First-principles data

Crystal & Symmetry & Theory & Density of states N(E) averaged over approximately E_F ± 0.2 eV [states/eV per atom] \\
\hline
Cr-Ru compound Cr₂Ru & Fd3̄m & SCAN & 0.730 \\